Calculated properties

* NbSi4Ti2V (Pmmm), biaxial ε∥ = +1.5%, (001) plane: GGA-PBE longest distance from Si to its first shell of neighbours 2.953 Å, strain normal to the (001) plane -1.482 %
* BaF4Sr (P4/mmm), biaxial ε∥ = +2%, (100) plane: PET-MAD-S 1.6 (machine-learned potential) volume 18.4 Å³ per atom
* thallium arsenic selenide (R3m): PBE0@PBE theoretical band gap 1.89 eV [experiment: band gap = 1.3 eV]
* HfNbO6Pb2 (P4/mmm), ε_[001] = -0.5%, uniaxial: GGA-PBEsol mean transverse strain 0.125 %
* Ti2MoWCN (Imm2), +1% biaxial strain in the (001) plane: SevenNet-l3i5 (machine-learned potential) energy relative to the unstrained cell 3.187 meV/atom, mean in-plane stress, positive in tension 3.975 GPa
* Ga2SeTe3Tl2 (Cmcm): GGA-PBE formation energy -0.41 eV per atom
* C3N4Nb5V2 (Imm2), biaxial ε∥ = +2.4%, (001) plane: GGA-PBE density of states within about 0.4 eV of the Fermi level 0.573 states/eV per atom
* hafnium germanate (Pmmn): GGA-PBEsol mean electron effective mass 0.27 electron masses